Simulation summary

Compound & System & Method & Remark & Result \\
\hline
CHNH$_2$* → CNH$_2$* + H* on the Al-terminated Al$_3$Ti(110) surface & - & r²SCAN+rVV10//rev-vdW-DF2 & not checked against measurements & reaction energy (each species adsorbed separately) 0.14 eV \\
clean silicon (100) surface with buckled Si-Si dimers and p(2×2) periodicity & etch step CH3Cl(g) → CH3 (on 1 Si) + Cl (on 1 Si) (CH3Cl breaking its C-Cl bond), 1.18 nm² cell & HSE06-D3(BJ)//r²SCAN+rVV10 & not checked against measurements; its electronic state is in doubt & reaction energy (from the separated reactants to the product, at the best site found) -3.40 eV \\
TiN(111), with a full layer of O in the places of the next N, and H on one O in three & reaction O-H* + Hf(NMe2)4 → O-Hf(NMe2)3* + HNMe2 (Hf(NMe2)4 = tetrakis(dimethylamido)hafnium) at a full inhibitor layer of trimethoxy(propyl)silane (bound by Si(nPr)(OMe)3 + H* → SiC5H13O2* + CH4O; 1.8 per nm²), 1.62 nm² cell & r²SCAN+rVV10 & not checked against measurements; a surface atom is drawn up, over an unknown barrier & reaction energy (from the separated reactants to the adsorbed products) 0.78 eV \\
CH$_3$NCH* → CH$_3$NC* + H* on Ru(0001) & - & rev-vdW-DF2 & not checked against measurements & reaction energy (each species adsorbed separately) 0.06 eV \\
CH$_3$C(CH$_2$)(CH$_3$)NH$_2$* + O* → CH$_3$C(CH)(CH$_3$)NH$_2$* + OH* step on the (110) surface of Mo & - & optB88-vdW//rev-vdW-DF2 & not checked against measurements & reaction energy (each species adsorbed separately) 0.54 eV \\
the reaction Al(CH3CH(CH2)CH3)Cl* → Al(CH3CH(CH2)CH3)* + Cl* on Al/Co-terminated CoAl(110) & - & rev-vdW-DF2 & this method puts whole depositions too far uphill & reaction energy (each species adsorbed separately) -0.22 eV \\
β-Si$_3$N$_4$(0001) surface terminated with 6.0 Si-H and 6.0 NH groups per nm² & reaction Si-H* + SiMe3(NMe2) → Si-SiMe3* + HNMe2 (SiMe3(NMe2) = (dimethylamino)trimethylsilane), 1.50 nm² cell & optB88-vdW//r²SCAN+rVV10 & not checked against measurements & reaction energy (from the separated reactants to the adsorbed products) -0.06 eV; reaction energy (from the separated reactants to the separated products) 0.46 eV; desorption energy of the gaseous product 0.53 eV \\
otherwise clean pseudomorphic Si$_{0.5}$Ge$_{0.5}$(001)-2×1 on Si (−2.0% in-plane strain) & reaction Cl* + H* → HCl(g) (recombinative desorption) at neighbouring atoms of two dimers in one row (Si-Cl and Ge-H), 2.36 nm² cell & r²SCAN+rVV10 & not checked against measurements; one random arrangement of the alloy & reaction energy (to the separated products) 2.17 eV; reaction energy (to the adsorbed products, before desorption) 1.78 eV; desorption energy of the gaseous product 0.39 eV \\